DFT-PBEsol predicts that the (111) surface plane of NiGe2 (#225) (film 13.1 angstroms in thickness) has a density of states N(E) averaged over approximately E_F ± 0.2 eV of 0.460 states/eV per atom.
mTASK predicts that the (001) surface plane of Mg5Pt2 (#15) (film 7.5 angstroms in thickness) has a density of states N(E) averaged over approximately E_F ± 0.2 eV of 0.342 states/eV per atom.